With r2SCAN+rVV10, we obtain for K3HPo (Pm-3m) an average atomic basin volume of potassium from Bader analysis of 23.2 Å³, an average atomic basin volume of hydrogen from Bader analysis of 16.6 Å³ and an average atomic basin volume of polonium from Bader analysis of 69.2 Å³.